rhombohedral W2CoIr3 (R-3m, No. 166) | PBEsol (remark: not the ground state) | density of states within about 0.4 eV of the Fermi level: 1.205 states/eV per atom | spin polarisation near the Fermi level: -16.22 % | largest spin moment on one atom: 0.882 μB
W3MoSi8 (Cmmm) | LDA | density of states within about 0.4 eV of the Fermi level: 0.132 states/eV per atom
B11 ZrAg (P4/nmm), In substituting for Ag, 1 in 16 | r2SCAN | density of states within about 0.4 eV of the Fermi level: 0.508 states/eV per atom
hexagonal Ta2WMoN4 (P-6m2, No. 187), Nb(W) defect, substituted fraction x = 1/4 | r2SCAN | density of states within about 0.4 eV of the Fermi level: 0.305 states/eV per atom
rhombohedral ZrTiN2 (R-3m, No. 166) | PBEsol | density of states within about 0.4 eV of the Fermi level: 0.380 states/eV per atom
cubic Zr3TiN4 (Pm-3m, No. 221), Zr(Ti)^{×} defect, 32-atom supercell | PBE | density of states within about 0.4 eV of the Fermi level: 0.364 states/eV per atom
Ti2AlCu (P4/mmm), neutral H interstitial, 32-atom cell | LDA | density of states within about 0.4 eV of the Fermi level: 0.896 states/eV per atom
triclinic TaReSi4 (P-1, No. 2) | LDA | density of states within about 0.4 eV of the Fermi level: 0.218 states/eV per atom
RhPt2 (P-3m1), under +1.5% of biaxial strain in the (0001) plane ({111} on the underlying cubic axes) | vdW-DF (remark: doubtful: the average over energy may be far from the value at the Fermi level itself, and can even change the other way) | density of states within about 0.4 eV of the Fermi level: 1.662 states/eV per atom
B2 ZrRu (Pm-3m), Cu substituting for Ru, 1 in 16 | PBEsol | density of states within about 0.4 eV of the Fermi level: 0.401 states/eV per atom
orthorhombic W4MoN5 (Amm2, No. 38), S(N) defect (site 3 of 5), with 20% sulfur | LDA | density of states within about 0.4 eV of the Fermi level: 0.502 states/eV per atom
WSiC2 (P63mc), Nb substituting for W, 1 in 8 | r2SCAN | density of states within about 0.4 eV of the Fermi level: 0.351 states/eV per atom